Computed values

reaction CH* → C* + H* on Ni-terminated δ-Ni2Si(100) (axes b < a < c); optB88-vdW//rev-vdW-DF2 (remark: the same calculation in rev-vdW-DF2 missed its lab check); transition-state energy relative to the adsorbed reactant 1.27 eV